[rVV10] PbZnTe2 [P63mc] (remark: without LO-TO splitting): highest optical phonon frequency at Γ = 177 cm⁻¹
[MACE-MPA-0 (machine-learned potential)] Nb2C [P-3m1], (0001) in-plane biaxial strain of +0.5% (remark: without LO-TO splitting): highest optical phonon frequency at Γ = 542 cm⁻¹
[DFT (PBEsol)] La2LuScO6 [P-6m2], lattice parameters set to Y2LuScO6 values (remark: without LO-TO splitting): highest optical phonon frequency at Γ = 705 cm⁻¹
[revTPSS] Ge7C [P3m1], biaxially strained by +1.6% in the (0001) plane, cell otherwise fixed (remark: doubtful: the k-mesh, or the interpolation on it, may be too coarse): density of states within about 0.2 eV of the Fermi energy = 0.096 states/eV per atom